Relaxed structures from a DFT study of S on C's site next to interstitial F in SiC (P63mc); 4H polytype

They can include metastable forms, forms that only their symmetry keeps from distorting, and reference structures, such as a clean host or a free molecule. Many lattices were held, and may come from another functional. Learned potentials proposed many of the starting structures, and made any amorphous part.

A supercell with the defect (47 C, 1 F, 1 S and 48 Si atoms, net moment 1 μB), relaxed in r2SCAN:
97
Lattice="9.2337 5.3311 0 -9.2337 5.3311 0 0 5.3311 10.0772" pbc="T T T"
Si -4.616 2.666 0
Si 1.538 2.667 0.001
Si -6.127 5.315 -0.001
Si 3.05 5.316 0
Si -3.072 5.359 0.011
Si -0.004 5.359 0.009
Si -4.666 7.961 0.026
Si -1.539 7.988 0.009
Si 1.591 7.964 0.026
Si 5.923 5.193 0.098
Si 0.228 10.531 0.097
Si -1.537 3.103 0.174
C 1.536 2.661 1.886
C -6.156 5.328 1.888
C -3.093 5.347 1.899
C 0.015 5.348 1.897
C 3.079 5.327 1.888
C 6.135 5.322 1.924
C -4.64 7.988 1.906
C -1.539 7.996 1.891
C 1.562 7.99 1.907
C 4.62 7.991 1.885
C 0.021 10.654 1.924
C -1.539 2.687 1.967
Si 0.01 1.781 2.536
Si -4.619 4.442 2.512
Si 1.545 4.443 2.512
Si 4.591 4.425 2.544
Si -1.538 4.483 2.527
Si -6.162 7.095 2.534
Si -3.091 7.114 2.518
Si 0.015 7.116 2.52
Si 3.085 7.095 2.532
Si 6.148 7.111 2.537
Si -1.537 9.768 2.522
Si 1.566 9.758 2.545
C 1.558 4.428 4.393
C -1.536 4.458 4.417
C -6.157 7.098 4.421
C -3.079 7.122 4.398
C 0.004 7.122 4.399
C 3.081 7.098 4.421
C 6.148 7.105 4.413
C -4.619 9.767 4.425
C -1.537 9.784 4.406
C 1.545 9.768 4.425
C 4.602 9.759 4.393
C 0.01 12.436 4.413
Si -3.108 5.337 4.985
Si 0.032 5.338 4.985
Si 3.08 5.325 5.043
Si -7.691 7.993 5.045
Si -4.62 7.994 5.039
Si -1.538 8.01 5.011
Si 1.544 7.994 5.039
Si 4.615 7.993 5.045
Si 7.696 7.993 5.023
Si -3.08 10.664 5.04
Si 0.005 10.665 5.04
Si 3.078 10.657 5.043
C 0.089 5.361 6.831
C 6.067 10.691 6.831
C -4.624 8.003 6.928
C -1.538 8.004 6.901
C 1.547 8.004 6.927
C 4.614 7.994 6.927
C -6.142 10.659 6.928
C -3.079 10.653 6.924
C 0.002 10.654 6.924
C 3.064 10.659 6.929
C -1.539 13.273 6.88
C 1.542 13.327 6.927
Si -1.539 6.178 7.318
Si 1.565 6.23 7.529
Si -3.084 8.884 7.546
Si 0.005 8.885 7.545
Si 6.166 8.896 7.548
Si -1.539 11.543 7.539
Si 4.59 11.56 7.529
Si -0.011 14.228 7.549
Si -6.161 8.886 7.557
Si 3.082 8.886 7.557
Si -4.611 11.554 7.556
Si 1.532 11.556 7.557
F 7.696 9.866 8.241
C 1.571 6.22 9.442
C -3.117 8.923 9.441
C 0.042 8.925 9.439
C -1.538 11.566 9.439
C 4.583 11.55 9.442
C 6.081 8.82 9.488
C -6.142 8.879 9.454
C 3.064 8.879 9.454
C -4.622 11.547 9.453
C 1.542 11.551 9.454
C 0.074 14.156 9.49
S -1.545 6.386 9.554

A supercell with the defect (47 C, 1 F, 1 S and 48 Si atoms, net moment 1 μB), relaxed in HSE06:
97
Lattice="9.2337 5.3311 0 -9.2337 5.3311 0 0 5.3311 10.0772" pbc="T T T"
Si -4.615 2.668 0.002
Si 1.538 2.67 0.003
Si -6.132 5.314 0.001
Si 3.056 5.316 0.003
Si -3.085 5.37 0.006
Si 0.01 5.37 0.004
Si -4.669 7.965 0.027
Si -1.54 7.989 0.008
Si 1.594 7.968 0.027
Si 5.9 5.174 0.107
Si 0.241 10.521 0.104
Si -1.535 3.043 0.15
C 1.538 2.663 1.887
C -6.156 5.33 1.888
C -3.086 5.345 1.894
C 0.008 5.347 1.893
C 3.076 5.33 1.889
C 6.137 5.326 1.927
C -4.64 7.988 1.908
C -1.539 7.999 1.891
C 1.56 7.991 1.908
C 4.619 7.992 1.886
C 0.018 10.658 1.926
C -1.539 2.703 1.956
Si 0.009 1.784 2.533
Si -4.619 4.444 2.51
Si 1.545 4.445 2.51
Si 4.591 4.428 2.539
Si -1.538 4.488 2.544
Si -6.161 7.096 2.535
Si -3.09 7.115 2.516
Si 0.013 7.118 2.519
Si 3.084 7.096 2.533
Si 6.149 7.114 2.534
Si -1.537 9.773 2.521
Si 1.565 9.76 2.542
C 1.558 4.429 4.391
C -1.536 4.458 4.423
C -6.157 7.099 4.423
C -3.079 7.121 4.398
C 0.005 7.121 4.399
C 3.082 7.099 4.421
C 6.151 7.106 4.411
C -4.619 9.768 4.423
C -1.536 9.783 4.407
C 1.545 9.769 4.424
C 4.603 9.76 4.391
C 0.009 12.437 4.411
Si -3.11 5.338 4.985
Si 0.035 5.338 4.986
Si 3.081 5.326 5.041
Si -7.691 7.994 5.044
Si -4.619 7.995 5.039
Si -1.538 8.01 5.011
Si 1.545 7.995 5.039
Si 4.616 7.994 5.043
Si 7.696 7.991 5.024
Si -3.08 10.664 5.038
Si 0.005 10.665 5.038
Si 3.078 10.657 5.042
C 0.089 5.359 6.833
C 6.068 10.689 6.833
C -4.622 8.005 6.93
C -1.538 8.002 6.903
C 1.546 8.006 6.929
C 4.614 7.995 6.926
C -6.143 10.66 6.927
C -3.08 10.653 6.925
C 0.002 10.655 6.925
C 3.066 10.66 6.929
C -1.539 13.273 6.882
C 1.541 13.328 6.926
Si -1.539 6.175 7.315
Si 1.565 6.231 7.531
Si -3.081 8.885 7.547
Si 0.004 8.887 7.546
Si 6.167 8.894 7.549
Si -1.539 11.541 7.541
Si 4.591 11.562 7.532
Si -6.161 8.887 7.556
Si 3.082 8.887 7.557
Si -4.613 11.555 7.554
Si 1.533 11.557 7.555
Si -0.012 14.227 7.55
F 7.695 9.863 8.245
C 1.571 6.224 9.442
C 0.032 8.932 9.448
C -1.539 11.559 9.445
C 4.583 11.555 9.441
S -1.549 6.36 9.549
C 6.081 8.812 9.484
C -6.139 8.88 9.452
C -3.105 8.929 9.45
C 3.062 8.88 9.453
C -4.629 11.549 9.452
C 1.548 11.553 9.452
C 0.074 14.151 9.488

A supercell with the defect (47 C, 1 F, 1 S and 48 Si atoms, net moment 1 μB), relaxed in PBEsol:
97
Lattice="9.2337 5.3311 0 -9.2337 5.3311 0 0 5.3311 10.0772" pbc="T T T"
Si -4.615 2.667 0.002
Si 1.538 2.669 0.003
Si -6.134 5.313 0.001
Si 3.057 5.315 0.003
Si -3.087 5.372 0.005
Si 0.012 5.371 0.003
Si -4.673 7.963 0.03
Si -1.54 7.988 0.007
Si 1.598 7.966 0.03
Si 5.9 5.171 0.106
Si 0.241 10.519 0.103
Si -1.535 3.045 0.151
C 1.538 2.662 1.886
C -6.156 5.33 1.888
C -3.085 5.344 1.893
C 0.007 5.346 1.892
C 3.077 5.331 1.889
C 6.138 5.327 1.929
C -4.641 7.988 1.909
C -1.54 7.999 1.891
C 1.561 7.99 1.91
C 4.619 7.992 1.885
C 0.017 10.659 1.928
C -1.539 2.704 1.96
Si 0.01 1.784 2.532
Si -4.619 4.443 2.509
Si 1.546 4.445 2.508
Si 4.591 4.428 2.54
Si -1.538 4.489 2.547
Si -6.161 7.095 2.536
Si -3.089 7.116 2.516
Si 0.012 7.118 2.518
Si 3.085 7.095 2.533
Si 6.149 7.114 2.534
Si -1.537 9.772 2.52
Si 1.565 9.76 2.542
C 1.559 4.429 4.39
C -1.536 4.458 4.425
C -6.157 7.099 4.423
C -3.078 7.122 4.398
C 0.005 7.122 4.399
C 3.082 7.099 4.421
C 6.151 7.106 4.411
C -4.618 9.768 4.424
C -1.536 9.784 4.406
C 1.545 9.769 4.424
C 4.603 9.759 4.39
C 0.009 12.438 4.411
Si -3.109 5.338 4.985
Si 0.036 5.339 4.985
Si 3.081 5.326 5.041
Si -7.69 7.994 5.043
Si -4.619 7.995 5.039
Si -1.537 8.011 5.01
Si 1.545 7.995 5.039
Si 4.616 7.994 5.043
Si 7.697 7.991 5.024
Si -3.08 10.664 5.038
Si 0.005 10.665 5.038
Si 3.079 10.657 5.043
C 0.089 5.358 6.834
C 6.067 10.688 6.834
C -4.622 8.005 6.93
C -1.538 8.008 6.901
C 1.545 8.006 6.929
C 4.613 7.995 6.925
C -6.143 10.659 6.927
C -3.08 10.654 6.925
C 0.002 10.656 6.924
C 3.066 10.659 6.929
C -1.539 13.274 6.883
C 1.542 13.327 6.925
Si -1.539 6.183 7.311
Si 1.565 6.231 7.532
Si -3.082 8.886 7.547
Si 0.004 8.888 7.546
Si 6.163 8.892 7.548
Si -1.539 11.541 7.541
Si 4.59 11.562 7.533
Si -0.009 14.225 7.549
Si -6.161 8.887 7.556
Si 3.082 8.887 7.557
Si -4.614 11.555 7.554
Si 1.533 11.557 7.554
F 7.695 9.863 8.26
C 1.571 6.225 9.44
C -3.106 8.93 9.449
C 0.033 8.933 9.447
C -1.539 11.556 9.444
C 4.582 11.556 9.439
S -1.55 6.363 9.55
C 6.08 8.806 9.484
C -6.139 8.88 9.451
C 3.061 8.88 9.452
C -4.631 11.548 9.451
C 1.549 11.553 9.451
C 0.075 14.146 9.487

A supercell with the defect (47 C, 1 F, 1 S and 48 Si atoms, net moment 1 μB), relaxed in RPBE:
97
Lattice="9.2337 5.3311 0 -9.2337 5.3311 0 0 5.3311 10.0772" pbc="T T T"
Si -4.615 2.667 0.001
Si 1.538 2.669 0.002
Si -6.134 5.313 0.001
Si 3.058 5.315 0.003
Si -3.086 5.371 0.005
Si 0.01 5.37 0.003
Si -4.673 7.963 0.03
Si -1.54 7.987 0.008
Si 1.598 7.966 0.03
Si 5.901 5.173 0.107
Si 0.242 10.518 0.104
Si -1.535 3.056 0.156
C 1.537 2.662 1.886
C -6.156 5.33 1.888
C -3.086 5.344 1.894
C 0.008 5.346 1.893
C 3.077 5.33 1.889
C 6.138 5.326 1.93
C -4.641 7.987 1.91
C -1.539 7.998 1.892
C 1.561 7.99 1.91
C 4.619 7.992 1.885
C 0.017 10.658 1.928
C -1.539 2.702 1.962
Si 0.01 1.783 2.533
Si -4.619 4.443 2.509
Si 1.546 4.444 2.509
Si 4.591 4.428 2.539
Si -1.538 4.489 2.545
Si -6.162 7.095 2.537
Si -3.089 7.116 2.516
Si 0.013 7.118 2.519
Si 3.085 7.095 2.534
Si 6.149 7.114 2.535
Si -1.537 9.772 2.521
Si 1.565 9.76 2.542
C 1.558 4.428 4.39
C -1.536 4.458 4.424
C -6.157 7.098 4.423
C -3.079 7.122 4.398
C 0.005 7.122 4.398
C 3.082 7.099 4.421
C 6.15 7.106 4.412
C -4.618 9.768 4.423
C -1.536 9.785 4.407
C 1.545 9.769 4.424
C 4.602 9.759 4.39
C 0.009 12.438 4.411
Si -3.109 5.338 4.984
Si 0.035 5.339 4.985
Si 3.081 5.325 5.041
Si -7.69 7.994 5.043
Si -4.619 7.995 5.039
Si -1.538 8.012 5.01
Si 1.544 7.995 5.038
Si 4.615 7.993 5.043
Si 7.696 7.991 5.023
Si -3.08 10.665 5.038
Si 0.005 10.665 5.038
Si 3.079 10.657 5.042
C 0.091 5.359 6.833
C 6.066 10.689 6.832
C -4.622 8.005 6.929
C -1.538 8.009 6.901
C 1.545 8.006 6.928
C 4.612 7.994 6.925
C -6.143 10.659 6.927
C -3.081 10.654 6.925
C 0.003 10.656 6.925
C 3.065 10.659 6.929
C -1.539 13.273 6.881
C 1.544 13.326 6.925
Si -1.539 6.185 7.311
Si 1.566 6.231 7.531
Si -3.082 8.887 7.546
Si 0.004 8.888 7.545
Si 6.161 8.891 7.547
Si -1.539 11.541 7.541
Si 4.59 11.562 7.532
Si -0.006 14.223 7.548
Si -6.16 8.887 7.556
Si 3.081 8.887 7.557
Si -4.614 11.554 7.555
Si 1.534 11.556 7.555
F 7.695 9.864 8.26
C 1.571 6.225 9.439
C -3.109 8.93 9.447
C 0.035 8.932 9.445
C -1.539 11.557 9.443
C 4.583 11.557 9.438
C 6.079 8.805 9.485
C -6.139 8.88 9.451
C 3.061 8.879 9.452
C -4.631 11.548 9.451
C 1.549 11.552 9.451
C 0.076 14.144 9.488
S -1.549 6.37 9.553
